Calculated properties

amorphous indium-gallium oxide (2:1 In:Ga), Ga atom (with a share of the trapped electrons; neighbours O at 1.83, 1.86 and 1.91 Å; nearest metal In at 2.64 Å; 3.37 Å from the defect) at interstitial H (charge -1; as a hydroxyl; nearest metals In at 2.6 Å, In at 2.8 Å, In at 2.8 Å, In at 2.8 Å and Ga at 2.8 Å); HSE06 ΔSCF on r2SCAN geometries (remark: not checked against measurements; a learned potential made the glass; metals trap two of the electrons, and in HSE06 such forms are almost never as stable as charge +1; includes a lasting rearrangement of the glass; without the cell's charged background, about 0.2 eV higher per unit of positive charge); gallium 2p core-level binding energy minus its mean value in the film without defects: -0.18 eV
orthorhombic Ni2Si (dinickel silicide) [Pnma], Sb impurity, rich limits from the elemental reference phases or the onset of spontaneous vacancy formation, neglecting secondary compound phases; RPBE on r2SCAN geometries (remark: not checked against measurements; this route is in doubt); Ni-rich equilibrium activation enthalpy of interstitial diffusion, with its most stable site as the zero of energy: 6.38 eV; Si-rich equilibrium activation enthalpy of interstitial diffusion, with its most stable site as the zero of energy: 4.84 eV
cubic indium phosphide [F-43m], pair made of C on the P site and a P vacancy defect, charge +1, spin 1/2, about Cs symmetry, nucleus: P with 4 In at 2.54 to 2.59 Å, 2.54 Å from the atom with the most spin, mean of 2 alike; r2SCAN on HSE06 geometries (remark: this charge is never the stable one); spin density integrated over the atom's Voronoi cell: 0.030 electrons
OH-terminated α-cristobalite SiO2(101) with 4.9 OH nm⁻² as single silanols, reaction O-Ta(NMe2)4* + H2O + H2O → O-Ta(NMe2)3(OH)* + HNMe2 + H2O (co-reactant's ligand exchange; following O-H* + Ta(NMe2)5 → O-Ta(NMe2)4* + HNMe2; the grafted Ta is bonded to one O of the surface), A_cell = 1.63 nm²; transition-state theory on HSE06-D3(BJ)//r2SCAN+rVV10 with a ωB97M-V cluster correction (remark: r2SCAN+rVV10 missed its lab check on barriers; a barrierless path may exist; the products lie above the transition state); log10 of the first-order rate constant in s⁻¹ for barrier crossing from the adsorbed state at 100 °C: 7.3; log10 of the first-order rate constant in s⁻¹ for barrier crossing from the adsorbed state at 200 °C: 8.0; log10 of the first-order rate constant in s⁻¹ for barrier crossing from the adsorbed state at 300 °C: 8.5; log10 of the first-order rate constant in s⁻¹ for barrier crossing from the adsorbed state at 400 °C: 8.8
amorphous InGaZnO_x (In/Ga/Zn molar ratio 10/1/1), O atom (bonded to 3 In; 3.10 Å from the defect) at an O vacancy holding one H (charge -1; as H on metal; the missing O was bonded to 4 In; nearest metals In at 2.0 Å, In at 2.5 Å, In at 2.5 Å, Ga at 2.7 Å and In at 3.2 Å); r2SCAN meta-GGA (remark: such values missed their lab check; a learned potential made the glass; it may ionize in a larger cell; metals trap two of the electrons, and in HSE06 such forms are almost never as stable as charge +1; includes a lasting rearrangement of the glass); ¹⁷O QCC (C_Q): 3.60 MHz; ηQ: 0.80
amorphous indium-zinc oxide (1:3 In:Zn), O atom (neighbours Zn at 1.90 Å (which has 3 O), Zn at 2.01 Å (4 O), Zn at 2.02 Å (4 O), Zn at 2.04 Å (4 O); 2.41 Å from the defect) at an O vacancy (charge +2; the missing O was bonded to 4 Zn; nearest metals Zn at 1.9 Å, Zn at 2.1 Å, Zn at 2.4 Å, Zn at 2.9 Å and Zn at 2.9 Å); LAK with a full core hole on r2SCAN geometries (remark: such values missed their lab check; a learned potential made the glass); change in oxygen K-edge X-ray absorption onset energy from that of the same atom without the defect: 0.00 eV; O K-edge XAS spectral centroid relative to that of the same atom in the absence of the defect: -0.09 eV
cubic Ni3Si (trinickel silicide) [Pm-3m], bound S–vacancy pair, with the vacancy on the Si site,, S in 12-fold Ni coordination; r2SCAN meta-GGA; d_min(S-Ni): 2.47 angstrom; S offset from the closest perfect-lattice Si position (a vacancy): 0.00 angstrom
the gas-phase ion-pair formation e⁻ + SiMe2F(NHSiMe3) → SiMe2F⁻ + NHSiMe3⁺ (rearranged) + e⁻; CCSD(T)//ωB97X-D3(BJ) (remark: not checked against measurements); thermochemical threshold at 0 K: 9.71 eV
orthorhombic IrSi (iridium monosilicide) [Pnma], Pt diffusion via vacancies, Ir-site species + V_Ir pair, cell setting with b < a < c; optB86b-vdW on r2SCAN geometries (remark: not checked against measurements; an upper bound; activation energies built on it missed their lab check); diffusion barrier along [010]: 2.78 eV; upper bound on the 3D migration barrier: 2.90 eV; highest transition-state energy among the impurity hops, referenced to the ground-state impurity–vacancy complex: 2.62 eV
F-covered monoclinic ZrO2(-111), 18.0 F atoms/nm², reaction Zr(CH3COO)* + F* + CH3COOH(g) → Zr(CH3COO)2* + HF(g) at a top Zr atom (originally bonded to 6 F; already out on the surface, 6.4 Å from its lattice site), surface: rebuilt, cell area: 1.33 nm²; RPBE//r2SCAN+rVV10 (remark: not checked against measurements; the surface has many rebuilt forms, and lower ones may exist; the surface is metastable, as it has a lower form); ΔE of ligand uptake: 0.96 eV
HCOOH(a) → COOH(a) + H(a) on the Ir(100) facet; harmonic transition-state theory on RPBE//rev-vdW-DF2; log10 of the forward rate coefficient in s⁻¹ at 200 °C: 7.3; log10 of the forward rate coefficient in s⁻¹ at 300 °C: 8.2; log10 of the forward rate coefficient in s⁻¹ at 400 °C: 8.8; log10 kb (s⁻¹ per site, unit coverages) at 300 °C: 1.2; base-10 logarithm of the reactive sticking coefficient at 300 °C: -6.8
initially bare Cu(110), then modified (added S: 5.6 per nm²), recoil ejection of S from the surface, kick along the outward normal to the S atom, which has 5 S-Cu bonds to the surface and is outermost, 0.72 nm² cell at 0 K, one trajectory after a recoil of 5.351 eV; r2SCAN molecular dynamics; potential energy change at 9.41 fs: 0.74 eV; potential energy change at 20.47 fs: 2.24 eV; potential energy change at 34.8 fs: 3.65 eV; potential energy change at 50.97 fs: 4.23 eV; potential energy change at 75.64 fs: 4.68 eV; potential energy change at 109.61 fs: 4.83 eV
AgCl(100), reaction Ag* + Cl* + HCOOH(g) → Ag(HCOO)* + HCl(g) at a top Ag atom (originally bonded to 4 Cl), 1.81 nm² slab cell; ωB97M-V//r2SCAN+rVV10 (remark: not checked against measurements; the whole slab distorted, so it may not be the real surface); ΔE of ligand uptake: 0.97 eV
SnSSe (S-Sn-Se from the bottom) on ZrS2 bilayer in AbC AbC stacking, stacking sequence read from the bottom up, capital letters denote anions, lattice-matched by strain; rev-vdW-DF2 with spin-orbit coupling (remark: not checked against measurements); VB edge position at Γ relative to E_vac on the upper side: -5.868 eV; fraction of the VBM state localized on layer 1 from the bottom: 0.00 %; fraction of the VBM state localized on layer 2 from the bottom: 100 %; conduction band minimum at M relative to the top vacuum level: -5.320 eV; contribution of layer 1 from the bottom to the conduction band minimum: 48 %; contribution of layer 2 from the bottom to the conduction band minimum: 52 %
amorphous gallium-zinc oxide (5:1 Ga:Zn), Ga atom (bonded to 4 O; 1.64 Å from the defect) at an O vacancy (charge 0; the missing O was bonded to 3 Ga; nearest metals Ga at 1.6 Å, Ga at 1.6 Å, Ga at 2.9 Å, Zn at 3.7 Å and Ga at 3.7 Å); LAK on r2SCAN geometries (remark: such values missed their lab check; a learned potential made the glass); ⁷¹Ga QCC (C_Q): 22.6 MHz
amorphous InGaZnO_x (In/Ga/Zn molar ratio 5/1/6), O atom (bonded to 2 In, 1 Ga and 1 Zn; 2.54 Å from the defect) at an O vacancy holding one H (charge +1; as H on metal; the missing O was bonded to 3 In and 1 Ga; nearest metals Ga at 1.7 Å, In at 2.4 Å, In at 2.4 Å, In at 2.8 Å and Zn at 3.5 Å); r2SCAN meta-GGA (remark: such values missed their lab check; a learned potential made the glass); ¹⁷O QCC (C_Q): 2.90 MHz; ηQ: 0.30
complex of one oxygen vacancy and 2 hydrogen atoms near the m-HfO2(001)/a-SiO2 interface, within non-crystalline SiO2, 6.2 Å from interface no. 1; HISS (remark: one site in one model; its depth differs with its charge; not checked against measurements); total detachment energy of 2 H to free atoms at unchanged charge state +1: 4.33 eV
the aqueous cleavage of the Ge-Ge bond of Ge(OH)2F-GeH3 (a cluster model of germanium) by HF2⁻, 3 further explicit waters, etchant at 1 mol/L, associative path; ωB97M-V/C-PCM//B3LYP-D4 (remark: this method missed its lab check; B3LYP-D4 and ωB97M-V disagree, so the saddle may be misplaced; ωB97M-V's barriers for Ge and SiGe are far above those from measured etch rates); effective activation Gibbs energy at 25 °C (maximum rise above the lowest preceding minimum, reactants included): 121.9 kJ/mol; log10 k (Eyring, per bond, k in s⁻¹, 25 °C, 1 M etchant): -8.6
clean (0001) surface of ruthenium, C atom (bonded to 3 H and O) of intact adsorbed Hf(MeCp)2Me(OMe), surface concentration Γ = 0.63 nm⁻²; PBEsol ΔSCF on r2SCAN+rVV10 geometries (remark: not checked against measurements; partly dissociated, with a bond stretched by over 18%; at best metastable, as a reacted form is lower); core-level C 1s binding-energy shift (relative to C bonded to 3 H and O in gaseous Hf(MeCp)2Me(OMe), after adding the adsorbate-free surface's work function): -0.67 eV
amorphous indium-gallium oxide (1:1 In:Ga), O atom (bonded to 2 In and 1 Ga at 1.80 to 2.17 Å), pristine structure from quench run 5; HSE06 on r2SCAN geometries (remark: such values missed their lab check; a learned potential made the glass); ¹⁷O QCC (C_Q): 4.59 MHz
bond-breaking step CH3CH2I* → C2H5* + I* on bromine-precovered molybdenum (110), 5.3 Br nm⁻², slab cell with a surface area of 1.12 nm²; harmonic transition-state theory on optB88-vdW//rev-vdW-DF2 (remark: the same calculation in rev-vdW-DF2 missed its lab check on clean surfaces' barriers; the layer rearranges into a higher form than its reference, and a lower one may exist); log10 of the forward rate coefficient in s⁻¹ at 200 °C: 9.3; log10 of the forward rate coefficient in s⁻¹ at 300 °C: 10.0; log10 of the forward rate coefficient in s⁻¹ at 400 °C: 10.4; log10 kb (s⁻¹ per site, unit coverages) at 300 °C: 0.0
cubic OsSi (osmium monosilicide) [Pm-3m], freestanding 0.73-nm-thick (100)-oriented thin film, 5-layer slab, Si-terminated on both sides; r2SCAN meta-GGA (remark: this method missed its lab check on elements' work functions; magnetic here, unlike the bulk, perhaps spuriously); work function Φ: 5.11 eV
tetragonal TiTaN2 (titanium tantalum nitride) [I41/amd], bound H–vacancy pair, with the vacancy on the Ti site,, 1-fold N-coordinated H, matrix N moved away from the lattice positions; r2SCAN meta-GGA (remark: the real crystal is probably full of vacancies, unlike this ideal one); lowest of the three local vibrational mode energies of H (host atoms fixed): 130 meV; second-lowest of the three local vibrational mode energies of H (host atoms fixed): 141 meV; highest vibrational mode energy ħω of H (host atoms fixed): 403 meV
3C-SiC (F-43m) with Ti on 6.25% of the Si sites (3.0×10²¹ cm⁻³), periodic array of neutral dopants, at the undoped r2SCAN lattice, no spin-orbit coupling; HSE06 on r2SCAN geometries (remark: not checked against measurements); mean energy of the third-lowest Ti d level in the conduction band (above the valence band edge): 4.98 eV; bottom of the third-lowest Ti d level in the conduction band (above the valence band edge): 4.70 eV; top of the third-lowest Ti d level in the conduction band (above the valence band edge): 5.36 eV; filling of the third-lowest Ti d level in the conduction band: 0.0 %; share on Ti of the third-lowest Ti d level in the conduction band: 48 %